H-decorated V_N near the interface between SiO2 and the polar GaN surfaces, d = 5.9 Å into GaN, interface 2: N-polar GaN(000-1)/SiO2 by HISS (remark: one site in one model; a metastable level in HSE06; the passivant doesn't stay bonded at the defect; the same calculation in HSE06 missed its lab check) => Fermi level position above the GaN VBM where the stable charge state changes between +2 and +1 2.97 eV
Mg on Ga's site near the interface of Al2O3 on GaN(0001), 6.2 Å into the GaN from interface 1, the Ga face, (0001), of GaN against Al2O3 by TASK (remark: one site in one model; one charge is only metastable; the same calculation in HSE06 missed its lab check) => Fermi level position above the GaN VBM where the stable charge state changes between 0 and -1 -0.26 eV
V_Ga close to the coherent Al0.25Ga0.75N/GaN(0001) heterointerface, Al0.25Ga0.75N strained to GaN, 3.5 Å into Al0.25Ga0.75N from interface 2, N-face GaN (000-1) / Al0.25Ga0.75N, 4-fold N coordination by r2SCAN (remark: one site in one model; a metastable level in HSE06; the defect moves or rebonds away from this site; includes a wider rearrangement of the stack; the same calculation in HSE06 missed its lab check) => Fermi level position above the GaN VBM where the stable charge state changes between +3 and +2 0.35 eV
interstitial H atom near the interface of HfO2 with GaN(0001), 1.3 Å from interface 1 into the amorphous HfO2 layer, Ga-polar GaN(0001) in contact with a-HfO2, +1 charge state bonded to 1 O, -1 charge state bonded to 2 Hf by HSE06 (remark: one site in one model; one charge is only metastable; the H stays a proton, with its electrons on the stack's own atoms; this method missed its lab check) => Fermi level position above the GaN VBM where the stable charge state changes between +1 and 0 4.17 eV, energy from the +1/0 defect transition level up to the GaN CBM -0.96 eV, E(+1/0) − EV, with EV of amorphous HfO2 5.16 eV, E_CBM(a-HfO2) − ε(+1/0) 0.40 eV